derived from AMSET without the carriers' screening of phonons (r²SCAN's bands fitted to HSE06's, with spin-orbit coupling), and from the phonons' Boltzmann equation (r²SCAN+rVV10) gives HfBaTe<sub>3</sub> (Pnma, No. 62) (temperature: 300) a peak n-type ZT at 600 K with the lattice thermal conductivity scaled from 300 K of 1.04. r²SCAN+rVV10, with independent particles gives Hg2Ta3Se6 (P3m1) (gap: HSE06, wavelength: 193, period: 100, width: 30, height: 150) a thin-film refractive index (n) at λ = 193 nm of 1.89 and an imaginary refractive index k of the film at 193 nm of 2.03.